Computed values

compound & space group & case & method & result \\
\hline
Ti$_{4}$MoC$_{5}$ & R-3m & $\mathrm{Zr_{Ti}}$ defect (site 1 of 2), 25% Zr & r²SCAN & near-Fermi-level density of states (DOS, window half-width ≈ 0.4 eV) 0.254 states/eV per atom \\
PtCuTe$_{4}$ & P2/m & $\mathrm{V_{Te}}^{×}$ defect (next to 1 Cu and 2 Pt), 48-atom cell & vdW-DF-C09 & near-Fermi-level density of states (DOS, window half-width ≈ 0.4 eV) 0.486 states/eV per atom \\
Mg$_{2}$PdAu$_{4}$Zn & P4/mmm & - & TM & near-Fermi-level density of states (DOS, window half-width ≈ 0.4 eV) 0.310 states/eV per atom \\
B2 CoFe & Pm-3m & $\mathrm{Fe_{Co}}^{×}$ defect, 32-atom cell & WC & near-Fermi-level density of states (DOS, window half-width ≈ 0.4 eV) 0.814 states/eV per atom; spin polarization near the Fermi level -60.30 %; net spin magnetisation per cell 73 μ_B; maximum site-projected spin moment 2.806 μ_B \\
NiAg$_{2}$Cu$_{5}$ & R3m & $\mathrm{Li_{Cu}}$ defect (site 2 of 5), 5% Li & r²SCAN & near-Fermi-level density of states (DOS, window half-width ≈ 0.4 eV) 0.412 states/eV per atom; spin polarization near the Fermi level -26.41 %; maximum site-projected spin moment 0.523 μ_B \\
ordered Hf$_{0.5}$Zr$_{1.5}$AlC & P3m1 & $\mathrm{Al_{i}}^{×}$ defect, 32-atom cell & HSE & near-Fermi-level density of states (DOS, window half-width ≈ 0.4 eV) 0.255 states/eV per atom \\
TaIr3Al2 & P4/mmm & neutral Ta vacancy, 24-atom cell & HSE & near-Fermi-level density of states (DOS, window half-width ≈ 0.4 eV) 0.312 states/eV per atom \\
Ba5Al5P & P-6m2 & neutral P-on-Al antisite (6-fold site), 44-atom cell & r²SCAN+SOC & near-Fermi-level density of states (DOS, window half-width ≈ 0.4 eV) 0.417 states/eV per atom \\
Ti$_{5}$CuSb$_{2}$ & C2/c & - & GGA-PBEsol & near-Fermi-level density of states (DOS, window half-width ≈ 0.4 eV) 1.172 states/eV per atom \\
A15 chromium metal & - & $\mathrm{Lu_{Cr}}$ defect (14-fold site), 6.25% Lu & r²SCAN-L & near-Fermi-level density of states (DOS, window half-width ≈ 0.4 eV) 0.954 states/eV per atom \\
Ta$_{4}$WRu$_{3}$ & I4/mmm & $\mathrm{Nb_{Ta}}$ defect, 1 in 16 & GGA-PBEsol & near-Fermi-level density of states (DOS, window half-width ≈ 0.4 eV) 0.865 states/eV per atom \\
ordered LaP$_{0.5}$As$_{0.5}$ & P4/mmm & $\mathrm{P_{i}}^{×}$ defect, 32-atom cell & vdW-DF2 & near-Fermi-level density of states (DOS, window half-width ≈ 0.4 eV) 0.197 states/eV per atom \\